At the HSE06 ΔSCF on r2SCAN geometries level, Mg on Si's site next to O on C's site in 4H-SiC (P63mc) (4H polytype, charge 0, on the Si site with 4 C at 1.88 to 1.89 Å and the C site with 4 Si at 1.88 to 1.90 Å, atom: O with 3 Si at 1.91 to 1.92 Å and 1 Mg at 2.12 Å, part of the defect) (remark: such values missed their lab check) shows an O 1s core-level shift with respect to O_C in the +2 charge state of -0.81 eV. At the r2SCAN+rVV10 level, an isolated Au adatom on W(110) under 3% biaxial compressive strain (remark: this method missed its lab check on metal adatoms) shows an adatom adsorption energy, E_ads = E(slab+atom) − E(slab) − E(atom) of -4.114 eV.